DFT-PBE gives ordered Ta0.5Nb0.5N(11-20) [P-6m2, No. 187] (5.9 Å thick film) (remark: doubtful: it includes the strain energy of another functional's geometry) a surface energy of 2.5 J/m².
DFT-PBEsol gives IrMo(11-20) [P-6m2, No. 187] (6.9 Å thick film) a surface energy of 3.5 J/m².